Simulation summary

[OFR2] NiSn2 in Fm-3m: calculated energy gap = 0.00 eV
[HSE06] Co3NiRh2 in C2/m: net spin moment = 1.54 μ_B/atom